* Mg3Zn5Te8 [Pmm2, no. 25], 58% unlike-species pairs, Pmm2 ordering: PBEsol relative energy vs. the Pmm2 ordering with 54% heteroatomic pairs -2.262 meV/atom